Simulation summary

BaIn [Cmcm] by mTASK → D(E) averaged from about 0.2 eV below to about 0.2 eV above EF 0.183 states/eV per atom
Ti2Pd9Ge [P4/mmm], neutral Ge on the Ti site, 48-atom host supercell by BEEF-vdW → D(E) averaged from about 0.4 eV below to about 0.4 eV above EF 0.405 states/eV per atom
Zr3MnAl3Si2(10-10) surface [P-62m], 5.7 Å thick layer by PBEsol → D(E) averaged from about 0.2 eV below to about 0.2 eV above EF 0.790 states/eV per atom
SrPb2O2Cl2 [C2/m], two-dimensional crystal, 3-layer slab by r2SCAN+rVV10 → CBM effective mass 0.54 m_e